First-principles data

α-GaGeTe(0001) deposited on rhombohedral Al₂O₃(0001) by r²SCAN+rVV10 with HSE06 band edges => valence band lineup (GaGeTe measured from Al₂O₃) 2.62 eV, conduction band lineup (GaGeTe measured from Al₂O₃) -4.77 eV
Pnnm OsSb2(010) on Pn-3m Cu2O(110) by r²SCAN+rVV10 => interfacial work of separation 1.18 J/m^2, minimum interfacial distance 2.21 angstrom, interfacial dipole 0.379 eV
film of hexagonal MnAs(101̄0) on cubic SiC₂N₄(110) by r²SCAN+rVV10 => minimum interfacial distance 1.98 angstrom, interfacial dipole 0.155 eV
Lu4 Mg3 O9 [R32] by r2SCAN => V/N 13.0 Å³ per atom
film of fluorite-type PtIn₂(111) on InSe(0001) (P6₃/mmc) by r²SCAN+rVV10 with HSE06 band edges (remark: this method failed a lab check: a barrier's change between two metals on one substrate) => n-type SBH -0.280 eV, p-type SBH 1.40 eV
CuAu(101) on LaAlO₃(101̄0) by r²SCAN+rVV10 => equilibrium interfacial distance d_0 2.12 angstrom
trigonal CaCd₂As₂(0001) deposited on orthorhombic SrH₂(001) by r²SCAN+rVV10 with HSE06 band edges => valence band lineup (CaCd₂As₂ measured from SrH₂) 2.35 eV, conduction band lineup (CaCd₂As₂ measured from SrH₂) -0.952 eV
interface of GaN with AlN (substrate: Al₀.₁₈₇₅Ga₀.₈₁₂₅N(0001)) by HSE06 + SOC => conduction band lineup (AlN measured from GaN) 1.36 eV, calculated band gap of GaN 3.25 eV, calculated band gap of AlN 5.18 eV [experiment: the interface of AlN with GaN: conduction band offset = 2 eV (in size, (0001) face)]
NiSi₂–CdTe(110) interface by r²SCAN with HSE06 band edges (remark: this method failed a lab check: a barrier's change between two contacts on one III–V crystal; this method failed a lab check: a barrier's change between two nitrides or other such compounds on Si or Ge) => n-type SBH 0.369 eV, p-type SBH 0.875 eV
film of monoclinic LaNbO₄(010) on cubic C(111) by r²SCAN+rVV10 => minimum interfacial distance 1.43 angstrom
Mn₃Ti/amorphous ZrO₂ interface by r2SCAN (remark: a learned potential made the glass) => work function of the separated electrode 3.81 eV, unrelaxed interfacial separation energy per unit area 3.74 J/m^2
film of tetragonal TiAl₃(101) on cubic CdTe(110) by r²SCAN+rVV10 with HSE06 band edges (remark: this method failed a lab check: a barrier's change between two metals on one substrate) => n-type SBH 0.0370 eV, p-type SBH 1.25 eV